First-principles data

With DFT (LDA), we obtain for orthorhombic PdSiGe in Pmn2$_{1}$ an E$_{f}$ of -0.3 eV per atom.